compound  symmetry  case  theory  remark  result
gas-phase dissociative ionization e⁻ + i-Si4H10 → SiH(SiH3)2⁺ + SiH3 + 2 e⁻  -  -  ωB97M-V//ωB97X-D3(BJ)  not checked against measurements  thermochemical threshold Eth(0 K) 10.44 eV
O vacancy in an a-HfO2 stack contacted on both sides by Ti3AlC(001) electrodes  -  7.4 angstrom from the electrode's outer atomic plane at interface no. 2, inside non-crystalline HfO2, bonding partners 3 Hf, 7.2×10¹³ per square centimetre  r2SCAN  one site in one model; the oxide holds a little charge at the Fermi level  charge state of the defect when the electrode sets the Fermi level 0.00 e
PF* → F* + P* on Si-terminated NiSi2(111)  -  -  harmonic transition-state theory on r2SCAN+rVV10//rev-vdW-DF2  the same calculation in rev-vdW-DF2 missed its lab check on barriers  log10 of the forward rate coefficient in s⁻¹ at 200 °C 7.4; log10 of the forward rate coefficient in s⁻¹ at 300 °C 8.4; log10 of the forward rate coefficient in s⁻¹ at 400 °C 9.1; log10 of the backward rate constant in site⁻¹ s⁻¹ at 300 °C and unit coverages -8.3
Rh  Fm-3m  free-standing 1.76 nm thick (111) film, 8 atomic layers, with 8 N atoms/nm² adsorbed in an ordered layer on the top face  RPBE on rescaled r2SCAN geometries  functionals differ widely on its moments  density of states at the Fermi energy per conductor atom 1.55 states/(eV atom)